{"compound": "Nb5C2", "space_group": "C2/c", "method": "LDA", "magnetization M [Bohr magnetons per atom]": 0.0}
{"compound": "Mo2Co21B6", "space_group": "Fm-3m", "method": "r²SCAN", "magnetization M [Bohr magnetons per atom]": 0.9}